Simulation summary

Task: estimate the HSE result for a (100)-oriented surface of Sc4CP2 (space group #55) (slab thickness = 12.9 Å).
Answer: computed Eg 0.0 eV

Q: What does HSE give for a (100)-oriented surface of BaAuNiSn2 (space group #129) (slab thickness = 9.4 Å)?
A: The computed Eg is 0.0 eV.

Q: What does GGA-PBEsol give for a (101)-oriented surface of Ti5GeSb2 (space group #140) (slab thickness = 11.5 Å)?
A: The computed Eg is 0.0 eV.

Task: estimate the GGA-PBEsol result for a (100)-oriented surface of NbPt2 (space group #71) (slab thickness = 5.6 Å).
Answer: computed Eg 0.0 eV

Q: What does PBEsol+U give for Li4CuNCl2 (space group #71)?
A: The computed Eg is 1.5 eV.

Q: What does HSE give for a (10-10)-oriented surface of Zr6ZnSb2 (space group #189) (slab thickness = 13.2 Å)?
A: The computed Eg is 0.0 eV.

Q: What does HSE12s give for a (010)-oriented surface of PdAu2Sn4 (space group #12) (slab thickness = 10.4 Å)?
A: The computed Eg is 0.0 eV.

Task: estimate the HSE result for a (100)-oriented surface of LaPdCuSn2 (space group #129) (slab thickness = 9.0 Å).
Answer: computed Eg 0.0 eV

Q: What does LAK give for MoWTi4Al6 (space group Cm)?
A: The computed Eg is 0.0 eV.

Task: estimate the GGA-PBEsol result for a (010)-oriented surface of Ba2N2At (space group #15) (slab thickness = 6.6 Å).
Answer: computed Eg 0.0 eV

Q: What does vdW-DF3-opt2 give for a (311)-oriented surface of PtCu3 (space group #221) (slab thickness = 6.6 Å)?
A: The computed Eg is 0.0 eV.
As measured, bulk PtCu3 (ordered L1_2, Pm-3m) has a band gap of 0 eV (metallic, no gap).

Q: What does evGW0@PBEsol give for CaGaBSnO6 (space group #146)?
A: The computed Eg is 5.2 eV.

Task: estimate the HSEsol result for Hf2CSn (space group #160).
Answer: computed Eg 0.0 eV

Q: What does HSE12s give for the (010) surface of Y6PtZn5 (space group Cmmm) (22.3 Å film)?
A: The computed Eg is 0.0 eV.

Task: estimate the r²SCAN result for the (100) surface of LaPtGe3 (space group P2/m) (12.7 Å film).
Answer: computed Eg 0.0 eV

Task: estimate the HSE result for a (110)-oriented surface of Nb5W3 (space group #123) (slab thickness = 6.8 Å).
Answer: computed Eg 0.0 eV